DFT results

According to DFT (PBE), Sc4In3N7 (Cm, monoclinic) has an electron effective mass m* of 0.74 m_e.

At the DFT (PBE) level, Ga4AlP5 (Imm2) (remark: doubtful) shows an electron effective mass m* of 0.34 m_e.

At the PBE+D3 level, In2SbBr (Cm, monoclinic) shows an electron effective mass m* of 0.22 m_e.

At the DFT (PBEsol) level, BAl3N4 (Cm, monoclinic) shows an electron effective mass m* of 0.51 m_e.

At the rVV10 level, Ge2Sc2Te5 (P-3m1, trigonal) shows an electron effective mass m* of 0.52 m_e.

According to optB88-vdW, PX-phase lead titanium oxide (-1% strain applied along the [110] axis) has an electron effective mass m* of 1.05 m_e.

At the DFT (PBE) level, ordered MoS1.5Se0.5 (P3m1, trigonal) shows an electron effective mass m* of 0.68 m_e.

At the DFT (PBEsol) level, yttrium monoaluminate (C2/m, monoclinic) shows an electron effective mass m* of 0.95 m_e.